When SrHgF4 (P4/mmm) is calculated with BLYP, the electron effective mass is 0.51 m_e.
When TaAl2W3 (P4/mmm) is calculated with TPSS, the density of states within about 0.2 eV of the Fermi level is 0.695 states/eV per atom.
We ran LDA (VWN) on MoWFe8 (Cmmm) and found that its density of states within about 0.4 eV of the Fermi level is 0.873 states/eV per atom, its spin polarisation near the Fermi level is 12.61 % and its largest spin moment on one atom is 2.476 μB.
We ran TASK on InGaAlAs3 (P3m1) and found that its hole mass (harmonic mean over directions) is 0.191 m_e.